Task: estimate the HSEsol result for NaAlS2 (Pmc21).
Answer: theoretical band gap 3.55 eV